DFT results

* dissociation of adsorbed RuO3 into adsorbed RuO2 and O on C-precovered Ru(0001) (3.9 C atoms per nm²), simulation cell of 1.02 nm² in the surface plane: harmonic transition-state theory on optB88-vdW//rev-vdW-DF2 (remark: the same calculation in rev-vdW-DF2 missed its lab check on clean surfaces' barriers; the search may have missed a lower arrangement of the layer; any barrier to entering the layer is left out) log₁₀ of the reaction probability per gas-surface collision at 300 °C, without blocking by the layer 0.0
* dissociation of adsorbed CH3CHCH2 into adsorbed CH2CHCH2 and H on O-precovered Ir(211) (3.7 O atoms per nm²), simulation cell of 1.09 nm² in the surface plane: harmonic transition-state theory on rev-vdW-DF2 (remark: this method missed its lab check on clean surfaces' barriers; the barrier may be too high, as the path starts above the reactants' lowest state; any barrier to entering the layer is left out) log₁₀ of the reaction probability per gas-surface collision at 300 °C, without blocking by the layer 0.0
* decomposition of adsorbed HCOOH to adsorbed HCO and adsorbed OH on Mo(110) with 10.7 preadsorbed F atoms per nm², simulation cell of 1.12 nm² in the surface plane: harmonic transition-state theory on rev-vdW-DF2 (remark: this method missed its lab check on clean surfaces' barriers; the layer has a lower arrangement that the search missed; the barrier may be too high, as the path starts above the reactants' lowest state; the layer rearranges into a higher form than its reference, and a lower one may exist; any barrier to entering the layer is left out) log₁₀ of the reaction probability per gas-surface collision at 300 °C, without blocking by the layer 0.0
* dissociation of adsorbed RhCl(CO)2 into adsorbed Rh(CO)2 and Cl on B-precovered Rh(111) (23.8 B atoms per nm²), simulation cell of 1.01 nm² in the surface plane: harmonic transition-state theory on r2SCAN+rVV10//rev-vdW-DF2 (remark: the same calculation in rev-vdW-DF2 missed its lab check on clean surfaces' barriers; the layer has a lower arrangement that the search missed; the barrier may be too high, as the path starts above the reactants' lowest state; the saddle has no imaginary mode on a rigid slab; the surface itself rearranges; the layer rearranges into a lower form than its reference; the slab's lower magnetic state isn't used; may be too fast, as any rise to the separated fragments isn't counted) log10 of the reactive sticking coefficient at 300 °C 0.0
* reaction SiH3Cl* → SiH3* + Cl* on Si-terminated C54-TiSi2(111) precovered with 10.3 Cl per nm², simulation cell of 1.36 nm² in the surface plane: harmonic transition-state theory on r2SCAN+rVV10//rev-vdW-DF2 (remark: the same calculation in rev-vdW-DF2 missed its lab check on clean surfaces' barriers; the layer has a lower arrangement that the search missed; the barrier may be too high, as the path starts above the reactants' lowest state; the surface itself rearranges; counts from the reactant's rearranged layer; the top may be too high, as its layer is in a higher form than the reactant's; may include a further rebuilding of the surface) log₁₀ of the reaction probability per gas-surface collision at 300 °C, without blocking by the layer -23.1
* O2* → 2 O* on the Si-terminated (112) surface of tetragonal MoSi2 with 7.3 preadsorbed O atoms per nm², simulation cell of 1.24 nm² in the surface plane: harmonic transition-state theory on optB88-vdW//rev-vdW-DF2 (remark: the same calculation in rev-vdW-DF2 missed its lab check on clean surfaces' barriers; the layer has a lower arrangement that the search missed; the surface itself rearranges; counts from the reactant's rearranged layer; the top may be too high, as its layer is in a higher form than the reactant's; may include a further rebuilding of the surface; any barrier to entering the layer is left out) log₁₀ of the reaction probability per gas-surface collision at 300 °C, without blocking by the layer 0.0
* dissociation of adsorbed Al(CH3)2Cl into adsorbed Al(CH3)Cl and CH3 on Cu-precovered, Al-terminated θ-CuAl2(001) (21.9 Cu/nm²), simulation cell of 1.46 nm² in the surface plane: harmonic transition-state theory on RPBE//rev-vdW-DF2 (remark: the layer has a lower arrangement that the search missed; the barrier may be too high, as the path starts above the reactants' lowest state; the surface itself rearranges; counts from the reactant's rearranged layer; the top may be too high, as its layer is in a higher form than the reactant's; the layer is metastable; may be too fast, as any rise to the separated fragments isn't counted) log10 of the reactive sticking coefficient at 300 °C -9.5
* reaction Ni(tmeda)Cl2* → Ni(CH3N(CH3)CH2CHN(CH3)CH3)Cl2* + H* on Al/Ni-terminated NiAl(110) precovered with 12.2 Al per nm², 1.64 nm² cell, tmeda: tetramethylethylenediamine: harmonic transition-state theory on r2SCAN+rVV10//rev-vdW-DF2 (remark: the same calculation in rev-vdW-DF2 missed its lab check on clean surfaces' barriers; the surface itself rearranges; only an estimate, as no saddle converged; may be too fast, as any rise to the separated fragments isn't counted; may be bound too weakly, as this method favours another spin) log10 of the reactive sticking coefficient at 300 °C 0.0
* decomposition of CH3Cl* to CH3* and Cl* on the Sc/Si-terminated (010) surface of ScSi indexed with c < a < b: harmonic transition-state theory on RPBE//rev-vdW-DF2 log10 of the reactive sticking coefficient at 300 °C -3.2
* I atom transfer from adsorbed SiI2 to the Si-terminated NbSi2(10-12) surface, leaving SiI*: harmonic transition-state theory on RPBE//rev-vdW-DF2 log10 of the reactive sticking coefficient at 300 °C 0.0